Ra$_{2}$LuCmO$_{6}$ (space group Fm$\bar{3}$m) by hybrid DFT (HSE06) -> theoretical E$_{g}$ 0.0 eV